Calculated properties

| Formula | Case | Functional | Remark | Thermodynamic transition level ε(+4/+2) relative to the 4H-SiC valence band maximum [eV] | Thermodynamic transition level ε(+3/+2) relative to the 4H-SiC valence band maximum [eV] |
|---|---|---|---|---|---|
| O vacancy with added 2 H near the interface of SiO2 on the polar faces of 4H-SiC | 0.9 Å into a-SiO2 from interface 1, SiO2/4H-SiC(0001) (Si face) | HSE | one site in one model; one charge is only metastable; the passivant doesn't stay bonded at the defect; this method missed its lab check | -0.48 | -1.39 |